First-principles data

formula, space group, functional, E_f [eV per atom]
Pr4PdO7, C2/m, r2SCAN+rVV10, -3.16